Calculated properties

PBEsol gives tetragonal rutile VO2(100) surface (6.8 Å film) a surface energy of 0.78 J/m².

LDA gives arsenopyrite-type RuSbS(001) surface (8.6 Å film) (remark: doubtful: it includes the strain energy of another functional's geometry) a surface energy of 1.39 J/m².

r2SCAN predicts that LuNi2B2C(100) surface (space group I4/mmm) (3.4 Å film) (remark: doubtful: it includes the strain energy of another functional's geometry) has a surface energy of 2.40 J/m².

CHGNet 0.3.0 (machine-learned potential) predicts that NiAs-type CrTe(10-10) surface (7.1 Å film) has a surface energy of 0.17 J/m².

r2SCAN gives the (001) surface of Nb5Te4 (space group I4/m) (7.3 Å film) (remark: doubtful: it includes the strain energy of another functional's geometry) a surface energy of 1.02 J/m².

PBEsol gives ordered Ga0.5Al0.5P(11-20) surface (space group P3m1) (11.5 Å film) a surface energy of 0.84 J/m².

PBE predicts that wurtzite AlAs(10-10) surface (space group P6_3mc) (10.5 Å film) has a surface energy of 0.62 J/m².

PBEsol predicts that TiNb2N3(010) surface (space group Cmcm) (7.6 Å film) has a surface energy of 2.41 J/m².

rigid-ion Morse (force field) gives rock-salt NiO(110) surface (4.5 Å film) (remark: not the ground state) a surface energy of 2.10 J/m².

PBE predicts that Na2Te(010) surface (space group Pnma) (4.8 Å film) has a surface energy of 0.24 J/m².

AM05 predicts that β-BaZn2As2(101) surface (space group I4/mmm) (7.8 Å film) has a surface energy of 0.69 J/m².

SevenNet-0 (machine-learned potential) gives the (001) surface of RuNiGeSi (space group P21/m) (12.9 Å film) a surface energy of 0.97 J/m².

PBEsol predicts that the (11-20) surface of CdZnS2 (space group P3m1) (9.8 Å film) has a surface energy of 0.38 J/m².

PBEsol predicts that β-LiAl(110) surface (space group Fd-3m) (11.2 Å film) has a surface energy of 0.82 J/m².

r2SCAN predicts that the (100) surface of V2RhCoGe2 (space group Pmn21) (3.7 Å film) has a surface energy of 1.95 J/m².

revPBE predicts that NbMn(10-10) surface (space group R-3m) (6.0 Å film) (remark: doubtful: it includes the strain energy of another functional's geometry) has a surface energy of 1.99 J/m².